Simulation summary

Compound  Space group  System  Functional  Remark  Result
amorphous SiO_x network with stoichiometry x = 1.5 (represented by Si44O66)  -  one N2 molecule, guest in the most stable position of one cell, its centre 3.11 Å from the nearest atom of the empty glass, nearest guest–host pair N–O at 3.08 Å  r2SCAN on r2SCAN+rVV10 geometries  not checked against measurements; the glass is a bond-switching model  solution energy (from the free gas, negative if bound) -0.07 eV
hexagonal Ta2AlC  P63/mmc  Cl trapped at a vacancy of Al, Cl coordination: 3 Ta, incl. E_f(V_Al) vs. elemental Al, Cl source: HCl, H2 released  DFT (r2SCAN)  not checked against measurements  solution energy (without zero-point energy) 3.66 eV; solution energy (with zero-point energy) 3.67 eV
orthorhombic TiSi2  Fddd  Cd at an interstitial site  optB86b-vdW on r2SCAN geometries  not checked against measurements; it pushes an atom of Si off its site  solution energy (against bulk Cd) 4.27 eV
cubic TiC  Fm-3m  S trapped at a vacancy of Ti, S at Ti vacancy, 5 Ti and 6 C neighbours, host C displaced off lattice sites, vacancy formation included, S from H2S releasing H2, elemental Ti reference  DFT (r2SCAN)  not checked against measurements  solution energy (without zero-point energy) 6.08 eV; solution energy (with zero-point energy) 6.02 eV
orthorhombic RhSi  Pnma  Ti at the Si position, chemical-potential range limited by precipitation of the pure elements or by vacancies forming spontaneously, without other compounds as competing phases  optB86b-vdW on r2SCAN geometries  not checked against measurements  solution energy (Rh-rich, Ti from bulk Ti) -0.62 eV; solution energy (Si-rich, Ti from bulk Ti) 0.95 eV
an extra Au atom in amorphous Al2O3  -  charge 0, mean over cells' lowest sites  DD-PBE0 on r2SCAN geometries  not checked against measurements; a learned potential made the glass  solution energy (against a free Au atom) 0.24 eV
trigonal W2C  P-31m  In at an interstitial site  RPBE on r2SCAN geometries  not checked against measurements  solution energy (against bulk In) 8.01 eV
MoP  P-6m2  interstitial Nb  RPBE on r2SCAN geometries  not checked against measurements; it pushes an atom of Mo off its site  solution energy (against bulk Nb) 6.30 eV
cubic Ta  Im-3m  S trapped at a vacancy, S coordinated by 5 Ta, vacancy formation energy included, S from H2S releasing H2  DFT (r2SCAN)  not checked against measurements  solution energy (without zero-point energy) 0.29 eV; solution energy (with zero-point energy) 0.19 eV
hexagonal NbN  P-6m2  Na at the Nb position, chemical-potential range limited by precipitation of the pure elements or by vacancies forming spontaneously, without other compounds as competing phases  optB86b-vdW on r2SCAN geometries  not checked against measurements; a structure wasn't relaxed in its final electronic state  solution energy (Nb-rich, Na from bulk Na) 3.71 eV; solution energy (N-rich, Na from bulk Na) 1.04 eV
cubic PtAl2  Fm-3m  Ga at the Pt position  PBEsol on r2SCAN geometries  not checked against measurements  solution energy (against bulk Ga and bulk Pt) 2.12 eV
ZrC  Fm-3m  interstitial Rh  PBEsol on r2SCAN geometries  not checked against measurements; it pushes an atom of C off its site  solution energy (against bulk Rh) 6.25 eV
hexagonal ZrB2  P6/mmm  Sb at the B position, chemical-potential range limited by precipitation of the pure elements or by vacancies forming spontaneously, without other compounds as competing phases  DFT (r2SCAN)  not checked against measurements; may not be converged with the cell's size  solution energy (Zr-rich, Sb from bulk Sb) 5.97 eV; solution energy (B-rich, Sb from bulk Sb) 7.57 eV
interstitially incorporated Ta in amorphous NbN  -  inserted into the largest voids, then relaxed, average over sites  PBEsol on r2SCAN geometries  not checked against measurements; a learned potential made the glass; the glass settled further at some sites  solution energy (against bulk Ta) -0.30 eV
interstitial Ta atom in organosilicate glass (SiCOH) with 25% CH2 bridges  -  q = +1 e, Fermi level in mid-gap, arithmetic mean over the global-minimum sites of the cells  DFT (r2SCAN)  not checked against measurements; the glass is a bond-switching model  solution energy (against bulk Ta) 3.89 eV; solution energy (against a free Ta atom) -4.03 eV
interstitially incorporated K in amorphous Ta4N5  -  inserted into the largest voids, then relaxed, average over sites  PBEsol on r2SCAN geometries  not checked against measurements; a learned potential made the glass; an estimate, as the glass settled further at some sites  solution energy (against bulk K) 0.47 eV